compound	space group	functional	remark	result
MnSn₂SbTe₅	No. 36	hybrid DFT (HSE06)	-	computed smallest direct gap 0.41 eV
Cs2LiGeBr5	Cmc21	hybrid DFT (HSE06)	-	computed smallest direct gap 3.65 eV; computed band-gap energy (incl. SOC) 3.29 eV
Fe7Se8	P3121	hybrid DFT (HSE06)	-	computed smallest direct gap 1.16 eV
Nd₃CuGeS₇	No. 173	hybrid DFT (HSE06)	4f levels left out	computed smallest direct gap 2.81 eV
RbCoTiSe3	P21/m	DFT (r2SCAN)	-	computed smallest direct gap 0.48 eV
LaZrOSe₂	No. 12	hybrid DFT (HSE06)	-	computed smallest direct gap 0.65 eV
(O₂)Zn₂F₅	No. 65	hybrid DFT (HSE06)	-	computed smallest direct gap 0.69 eV
MgTiRhGa	F-43m	hybrid DFT (HSE06)	-	computed smallest direct gap 1.82 eV; computed band-gap energy (incl. SOC) 1.12 eV